Calculated properties

When CaCuAl (space group P4/nmm) (on the lattice of CaPtAl) is calculated with hybrid DFT (HSE06), the theoretical band gap is 0.00 eV.

We ran hybrid DFT (HSE06) on Hg₂Be₃S₂Te₃ (space group Imm2) and found that its volume is 23.4 Å³/atom.